Simulation summary

- cyclo[CCCH2CH2CCCH2CH](ads) + O(ads) → cyclo[CCCH2CH2CCCHCH](ads) + OH(ads) on Ir(100): harmonic transition-state theory on RPBE//rev-vdW-DF2 log10 k_fwd (s⁻¹ per site, unit coverages) at 200 °C 3.2, log10 k_fwd (s⁻¹ per site, unit coverages) at 300 °C 5.0, log10 k_fwd (s⁻¹ per site, unit coverages) at 400 °C 6.2, log10 kb (s⁻¹ per site, unit coverages) at 300 °C 3.3